Computed values

- amorphous InGaZnO4 (cooled at 270 K/ps), O atom (neighbours In at 2.03 Å (which has 5 O), In at 2.07 Å (5 O), In at 2.10 Å (6 O); 2.58 Å from the defect) at an O vacancy holding one H (charge +1; as H on metal; the missing O was bonded to 1 In and 3 Zn; nearest metals Zn at 1.9 Å, Zn at 2.3 Å, In at 2.6 Å, Zn at 2.9 Å and Ga at 3.2 Å): DFT (r2SCAN) (remark: such values missed their lab check; a learned potential made the glass; includes a lasting rearrangement of the glass) ¹⁷O QCC (C_Q) 5.12 MHz, asymmetry parameter of the nuclear quadrupole interaction 0.31